| compound | space group | case | theory | remark | result |
|---|---|---|---|---|---|
| Ag2S2Sr | P-3m1 | - | hybrid DFT (HSE06) | - | ΔE_f -1.03 eV/atom |
| Al2CoCu | Cmme | - | DFT (r2SCAN) | doubtful | electrical resistivity at 300 K 16.8 uOhm cm |
| HfVTa4Nb4 | P-1 | - | optPBE-vdW | - | density of states within about 0.4 eV of the Fermi energy 1.457 states/eV per atom |
| Bi4Sb2S3 | P-3m1 | - | HSE06+D3 | without LO-TO splitting | highest Γ-point phonon frequency 231 cm-1 |
| Ag3AsO4 | P-43n | under biaxial strain of +2% in the (001) plane | PET-OMAD-S (machine-learned potential) | - | energy relative to the unstrained structure 2.732 meV atom⁻¹; average in-plane stress (tensile positive) 1.527 GPa |
| B4HfTi | P6/mmm | 2/2 superlattice | hybrid DFT (HSE06) | - | calculated band gap 0.00 eV |
| NaCl-type CsF | - | +1.6% axial strain along [001] at fixed cross-section | HSE06@PBE | - | calculated min. direct gap 7.715 eV |
| InGaTe2 | P3m1 | - | HISS | - | calculated band gap 1.17 eV |